{"formula": "RbTiCl3", "sg": "Cmcm", "xc": "r²SCAN+U+rVV10", "calculated energy gap [eV]": 2.01}